| compound | space group | case | functional | remark | result |
|---|---|---|---|---|---|
| clean Ru(0001) | - | reaction HfCp(NMe2)3 → C11H22HfN3* + H* (by C-H scission; HfCp(NMe2)3 = (cyclopentadienyl)tris(dimethylamido)hafnium) at a full inhibitor layer of methanesulfonic acid (bound by MeSO3H → CH3SO3* + ½ H2; 5.7 per nm²), less one molecule per cell,, 1.57 nm² cell | optB88-vdW//r2SCAN+rVV10 | not checked against measurements; the inhibitors move aside, over an unknown barrier | transition-state energy referenced to the reactants at infinite separation 0.18 eV; E_a from the adsorbed state 1.05 eV; ΔE‡ shift of the TS level by the inhibitor (inhibited − uninhibited, best site on each) 2.36 eV |
| the reaction Ir(chd)* → Ir* + chd* on Ir(111) | - | chd: 1,3-cyclohexadiene | rev-vdW-DF2 | DFT didn't follow the whole path | length of the breaking Ir-C bond in the transition state 2.14 angstrom; magnitude of the TS imaginary frequency with the slab atoms held fixed 128 cm^-1; net atomic Bader charges summed over the adsorbate in the transition state -0.15 e; zero-point energy contribution to the forward activation barrier -0.15 eV |
| low-density non-crystalline InGaZnO4 (mass density 5.24 g/cm³) | - | In atom (bonded to 6 O at 2.10 to 2.38 Å), defect-free, quenched sample 5 | r2SCAN with semicore states | such values missed their lab check, which had only other elements; a learned potential made the glass; the sign means little, as η is near 1 | QCC C_Q for In-115 -204 MHz |
| low-cristobalite SiO2(101) (single-silanol coverage: 4.9 nm⁻²) | - | band of the antisymmetric C-H stretch of CH2 bonded to two C (one mode per cell) at the reacting site after the step O-H* + Ru(EtCp)(dmpd) → O-Ru(EtCp)* + Hdmpd (dmpd = 2,4-dimethylpentadienyl), 1.6 nm² cell | r2SCAN+rVV10 | such values missed their lab check in r2SCAN+rVV10; the product may have lower forms | band position (harmonic approximation) 3028 cm^-1; Morse-estimated fundamental ν_01 2895 cm^-1; harmonic frequency of the deuterated isotopologue (D replacing H) 2240 cm^-1 |
| reaction Cu(P(CH3)3)(acac)* → Cu(P(CH3)3)* + acac* on Cu(111) | - | acac: acetylacetonate | harmonic transition-state theory on RPBE//rev-vdW-DF2 | - | log10 of the reverse rate constant in s⁻¹ at 300 °C, per site at unit coverages 9.9; log10 of the reaction probability per gas-surface collision at 300 °C -11.1 |
| freestanding (011)-oriented ZrO2 thin film 4 cation layers thick, cut from the ferroelectric orthorhombic Pca2_1 phase | - | polar axis c, with 3 H2O taken up on each face and 1 × (H⁺ taken off on the positive face and H⁺ added on the negative face) per 38 Å² cell | LDA on r2SCAN+rVV10 geometries | not checked against measurements; rough, as the bare film leaves this phase | energy change per cell on H2O uptake, relative to the bare film (negative if favourable) -8.530 eV |
| NH2/NH-terminated β-Si3N4(0001) with 6.0 NH2 nm⁻² and 6.0 NH nm⁻² | - | surface N atom (bonded to H and Si, and to Ru of the adsorbate; accepting an H bond from N; 0.1 Å above the adsorbate-free surface's top heavy atom) beside the adsorbed product of the step N-H* + RuCp2 → N-Ru(C5H5)* + CpH, coverage 0.67 per nm² | PBEsol ΔSCF on r2SCAN+rVV10 geometries | its lab check passed, but had no case like this; the product may have lower forms | N 1s BE (vs. E_vac of the adsorbate-free surface, one-point calibration to experiment) 400.87 eV; ΔBE(N 1s) vs. the substrate peak 0.32 eV |
| NiAl (nickel monoaluminide) | Pm-3m | vacancy-assisted iron migration, on Al's site, paired with a vacancy of Al | PBEsol on r2SCAN geometries | not checked against measurements | solute–vacancy binding energy (positive = attractive) 0.01 eV |
| the gas-phase reaction In(acac)3 + H2O → In(OH)(acac)2 + Hacac | - | acac: acetylacetonato | r2SCAN-D4//PBE0-D3(BJ) | not checked against measurements | enthalpy of reaction at 298 K 81.4 kJ mol⁻¹ |
| reaction EtCpH* → (EtCp)* + H* on Si-terminated NiSi2(111) | - | EtCpH: 1-ethylcyclopentadiene | RPBE//rev-vdW-DF2 | - | forward barrier E_a,fwd, referenced to the adsorbed reactant 0.93 eV; TS energy vs. gas-phase reactant 0.72 eV |
| Cl-covered Si(111) | - | reaction AsH3(g) + Cl* → AsH2* + HCl(g) (exchange with a surface group; the two bonds swap partners) at a surface Si atom, 1.15 nm² cell | r2SCAN+rVV10 | its k-points omit Γ, so the gap may be too wide | position of the slab's highest filled level on the vacuum scale prior to the reaction step -6.01 eV; slab LUMO energy relative to vacuum before the reaction step -4.82 eV; vacuum-referenced highest occupied level of the reacted slab once any volatile product has desorbed -5.84 eV |
| charge-compensated Al/Ce co-doped polar orthorhombic ZrO2 (Pca2_1) with Al on 6.25% and Ce on 3.12% of cation sites and vacancies on 1.56% of O sites | - | stress-free, one quasi-random Zr29Al2CeO63 cell | r2SCAN+rVV10 | - | average effective coordination number of O 3.3; mean bond distance of O to its bonded neighbours 2.126 angstrom |
| 3C-carborundum | - | N_C-V_Si complex, 3C polytype, charge 0, spin 3/2, about C3v symmetry, nucleus: C with 3 Si at 1.84 Å, with the most spin, mean of 3 alike | r2SCAN on HSE06 geometries | a state with opposed spins is lower; not HSE06's ground state; in a test radical the isotropic part was over 25% off the all-electron value | ¹³C isotropic hyperfine parameter a_iso 53.1 MHz; anisotropic ¹³C HFC A_aniso (A∥ = A_iso + 2A_aniso) 21.7 MHz |
| gaseous Co(tmeda) | - | name: (tetramethylethylenediamine)cobalt | B2GP-PLYP-D3(BJ)//ωB97X-D3(BJ) | not checked against measurements; a ground state's spin is unsure; an electronic state is unsure | adiabatic IE 3.83 eV; adiabatic EA with the anion optimized to a complex of weakly interacting fragments 0.48 eV |
| added Mo atom in a-Ta2O5 | - | charge +1, Fermi level at mid-gap, mean over cells' lowest sites | r2SCAN+rVV10 on r2SCAN geometries | not checked against measurements; a learned potential made the glass | incorporation energy with respect to bulk Mo 0.96 eV; incorporation energy relative to an isolated Mo atom -5.03 eV |
| 3-layer MoSe2 nanosheet with mirror-symmetric AbA–BcB–AbA stacking | - | sites lettered from the bottom, anions in capitals, doped by two symmetric gates, carriers at 300 K, atoms held fixed | DFT-LDA | not checked against measurements | fraction of holes in layer 1 from the bottom at p = 3×10¹³ cm⁻² 0.21; fraction of holes in layer 2 from the bottom at p = 3×10¹³ cm⁻² 0.58; fraction of holes in layer 3 from the bottom at p = 3×10¹³ cm⁻² 0.21; fraction of holes in layer 1 from the bottom at p = 1×10¹³ cm⁻² 0.20; fraction of holes in layer 2 from the bottom at p = 1×10¹³ cm⁻² 0.60; fraction of holes in layer 3 from the bottom at p = 1×10¹³ cm⁻² 0.20 |